First-principles data

Calculations on C on O's site next to a vacancy of O in α-Al2O3 (R-3c) (in its lowest form at each charge) with r2SCAN (remark: not checked against measurements) yield a V_rel (q = 0) of 8.1 Å³, a rate of change of formation energy with (001) in-plane biaxial tensile strain at charge 0 of -130 meV/%, a strain derivative of the defect formation energy for uniaxial stress along [100] (tensile strain positive), charge state 0, minimum over defect orientations of -136 meV/% and a rate of change of the formation energy with uniaxial-stress tensile strain along [100], q = 0, highest value over orientations of 24 meV/%.